| Formula | Method | Length of the reacting Sc–Cl bond in the first reactant [angstrom] | Mayer bond order (MBO) of the reactive Sc–Cl bond in the first reactant | Hirshfeld charge of Sc in the first reactant [e] | Bond distance d(H–O) (reactant 2, reacting bond) [angstrom] | Mayer bond order of the reacting H-O bond in the second reactant |
|---|---|---|---|---|---|---|
| protolytic cleavage of a ligand from ScCl3 by CH3C(O)OH yielding Sc(CH3C(O)O)Cl2 and HCl in the gas phase | ωB97X-D3(BJ) | 2.27 | 1.09 | 0.70 | 0.97 | 0.95 |